Simulation summary

Crystal, System, Theory, new Si–F bond length in the product [angstrom], new N–C bond length in the product [angstrom]
α-cristobalite SiO2(101) with 4.9 single silanols per nm², "etch step (*NH)(*O)2SiF + CH3F(g) → (*O)2SiF2···*NH(CH3) (CH3F adding across the Si-N back bond; NH in place of one of the site's O neighbours), 1.63 nm² cell", r2SCAN+rVV10, 1.62, 1.51